First-principles data

Formula & Symmetry & Case & Method & Remark & Result \\
\hline
CaZr2TeO8 & Cmmm & +1.5% biaxial strain in the (001) plane & r2SCAN meta-GGA & - & lowest optical-branch frequency at the BZ center (negative for an imaginary mode) 101.5 1/cm \\
intermetallic MnSnAl & P42/mmc & on the lattice of MnGaAl & HSE12s & doubtful; without LO-TO splitting & ω_max(Γ) 346 1/cm \\
LuCu2O4 & I41/a & - & r2SCAN meta-GGA & - & E_form -1.89 eV/atom \\
intermetallic Sc3Ti3Ru2Al4 & I4/mmm & +2.25% shear strain between [100] and [001] & PET-MAD-S 1.6 (machine-learned potential) & - & lowest optical-branch frequency at the BZ center (negative for an imaginary mode) 110.8 1/cm \\
C11b AlCr2 & - & -2% uniaxial strain along [100] & DFT (PBEsol) & - & lowest optical-branch frequency at the BZ center (negative for an imaginary mode) 219.1 1/cm \\
intermetallic VRuNi2 & P4/mmm & - & SOGGA & - & bulk modulus B 269 GPa \\
Pb2GaNbO6 & I4/m & - & r2SCAN meta-GGA & - & computed minimum direct band gap 3.138 eV \\
intermetallic TiPt2Ga & P63/mmc & - & BLYP & - & atomic volume 17.3 Å3/atom \\
Rb2CdO2 (rubidium cadmium oxide) & Ibam & - & BEEF-vdW & - & atomic volume 23.0 Å3/atom \\
intermetallic Pt5Mg & P4/mmm & - & HSE12 & without LO-TO splitting & ω_max(Γ) 308 1/cm \\
AgMg2GaO4 & I-42m & - & HISS & - & computed minimum direct band gap 3.848 eV; harmonic average of the effective mass of holes over crystal directions 2.083 m0 \\
SiC & Imm2 & +1.6% biaxial strain in the (100) plane, other dimensions held & PET-OMat-S (machine-learned potential) & - & elastic strain energy 8.813 meV/atom; average of the two in-plane principal stresses (tension taken as positive) 7.836 GPa \\